{"formula": "calcium-doped wurtzite Zn₀.₆₇Mg₀.₃₃O (16.7% of cation sites)", "case": "stress-free, one quasi-random Zn24Mg16Ca8O48 cell", "xc": "DFT-HSE06", "remark": "not checked against measurements", "static permittivity perpendicular to c (at fixed strain)": 7.06, "static permittivity along c (at fixed strain)": 8.57}
{"formula": "wurtzite AlN co-doped with 25% Mg and 25% Hf on the cation sublattice, with the dopants forming complete columns along the c axis", "case": "stress-free, Al24Mg12Hf12N48 cell", "xc": "DFT-HSE06", "static permittivity perpendicular to c (at fixed strain)": 8.90, "static permittivity along c (at fixed strain)": 16.49}